Simulation summary

## YCoMnF$_{7}$ (space group #62)
r2SCAN+U results
atomic volume: 12.7 A^3/atom